Calculations on PbCd3Te4 (space group Cm) with WC yield a theoretical direct gap E_g,dir of 1.038 eV.
With PBEsol, we obtain for chalcopyrite LiInTe2 (+2.4% biaxial (110) strain at constant perpendicular cell length) a theoretical direct gap E_g,dir of 1.359 eV. Experiment gives unstrained LiInTe2 (tetragonal, I-42d) a band gap of 1.5 eV (direct).
Calculations on RbMgN3O6 (space group R3) with PBEsol yield a theoretical direct gap E_g,dir of 2.653 eV.
Calculations on AsNO (space group I2_12_12_1) with HSEsol yield a theoretical direct gap E_g,dir of 4.747 eV.
With HSE06+D3, we obtain for Te2P2Se (space group R-3m) (at the lattice parameters of Te2As2Se) a theoretical direct gap E_g,dir of 0.911 eV.
Calculations on LiZn2AlO4 (space group I-42m) with HSE06 yield a theoretical direct gap E_g,dir of 4.333 eV.
Calculations on Li2N3Br (space group P4/mbm) with r2SCAN yield a theoretical direct gap E_g,dir of 3.987 eV.
Calculations on ordered Si0.5Ge0.25Sn0.25 (space group Fmm2) (at p = 2 GPa) with ωB97X yield a theoretical direct gap E_g,dir of 4.955 eV.
With r2SCAN, we obtain for Zn2Ga3ScO8 (space group R-3m) (at the lattice parameters of Zn2Ga3AlO8) a theoretical direct gap E_g,dir of 3.684 eV.
With HSE06, we obtain for CsIrS2 (space group R-3m) a theoretical direct gap E_g,dir of 2.506 eV.
Calculations on YInSe3 (space group R3m) with SCAN0 yield a theoretical direct gap E_g,dir of 2.443 eV.
Calculations on chalcopyrite CuGaS2 (-3% strain along [110], no Poisson relaxation) with PBEsol yield a theoretical direct gap E_g,dir of 0.959 eV. As measured, unstrained CuGaS2 (chalcopyrite, I-42d) has a band gap of 2.5 eV (298 K).
Calculations on Bi2O2Te (space group I4/mmm) (+1.6% biaxial strain parallel to (001)) with HSE06 yield a theoretical direct gap E_g,dir of 1.492 eV, a strain energy per atom of 5.873 meV/atom and a mean in-plane stress σ_∥ (positive = tensile) of 2.857 GPa.
Calculations on Ca2Zn2OSe2F2 (space group I4/mmm) with TASK yield a theoretical direct gap E_g,dir of 3.967 eV.
With HSE06, we obtain for CdO (space group I4/m) (+3.6% uniaxial deformation along [100]) a theoretical direct gap E_g,dir of 1.544 eV, a strain energy per atom of 4.684 meV/atom and a tension-positive uniaxial stress of 2.349 GPa. Measurements on unstrained CdO (rocksalt, Fm-3m) find a smallest direct gap of 2.3 eV (optical band gap).
Calculations on Pb3SnSe2Te2 (space group R3m) with GW (G0W0@r2SCAN) yield a theoretical direct gap E_g,dir of 0.568 eV.
With r2SCAN+SOC, we obtain for SrIn2P2 (space group R-3m) a theoretical direct gap E_g,dir of 0.648 eV.
Calculations on CdZn2S3 (space group I-4m2) (+3% biaxial strain in the (001) plane) with MN12-L yield a theoretical direct gap E_g,dir of 1.934 eV.
Calculations on La2LuScO6 (space group P21/c) with HSE06 yield a theoretical direct gap E_g,dir of 6.117 eV.
Calculations on AgTaO3 (space group C2/m) (+1.6% biaxial (010) strain at constant perpendicular cell length) with mBJ yield a theoretical direct gap E_g,dir of 2.821 eV.
Calculations on ordered K0.5Rb0.5AlSe2 (space group Pm) with GW (G0W0@HSE06) yield a theoretical direct gap E_g,dir of 4.770 eV.
With HSEsol, we obtain for Ge2Si (space group P3m1) (-1.5% biaxial strain in the (0001) plane) a theoretical direct gap E_g,dir of 1.640 eV.
Calculations on LiInGe2O6 (space group R3) with HSE06 yield a theoretical direct gap E_g,dir of 3.755 eV.
With HSE06, we obtain for LiScNiPb (space group F-43m) a theoretical direct gap E_g,dir of 1.102 eV and a hole conductivity effective mass (directional harmonic mean) of 0.266 m0.
With B3LYP, we obtain for YCuSnSe2S (space group Cc) (-1.2% biaxial strain parallel to (100)) a theoretical direct gap E_g,dir of 2.811 eV.
Calculations on AlB2P2As (space group I-4m2) (+2% biaxial (001) strain at constant perpendicular cell length) with AM05 yield a theoretical direct gap E_g,dir of 0.600 eV.
Calculations on CsRbLiInH6 (space group P3m1) (+1.6% biaxial strain in the (0001) plane) with HSE06 yield a theoretical direct gap E_g,dir of 2.657 eV.
Calculations on AgCuAl2Se4 (space group I-42m) with DD-RSH-CAM yield a theoretical direct gap E_g,dir of 2.074 eV.
With v2-sregTM, we obtain for ZnSnP2 (space group P-4m2) (at p = 2 GPa) a theoretical direct gap E_g,dir of 0.935 eV. As measured, ZnSnP2 (chalcopyrite, I-42d) at ambient pressure has a band gap of 1.45 eV.
Calculations on SrO2 (space group Immm) (at 2.5 GPa) with r2SCAN yield a theoretical direct gap E_g,dir of 2.744 eV.
Calculations on Y3TaO7 (space group C222_1) with HSEsol yield a theoretical direct gap E_g,dir of 5.470 eV.
Calculations on SnCdSe2 (space group P63mc) with rev-vdW-DF2 yield a theoretical direct gap E_g,dir of 0.534 eV.